Simulation summary

crystal, space group, method, remark, density [g/cm³], mean distance to the nearest neighbour [Å], lattice constant a [Å], lattice constant b [Å], lattice constant c [Å], mean distance from Ni to its 11 nearest neighbours [Å]
Mn2Fe2Ni3, "Imm2, orthorhombic", PBEsol, doubtful, 9.128, 2.396, 2.432, 3.485, 17.07, 2.454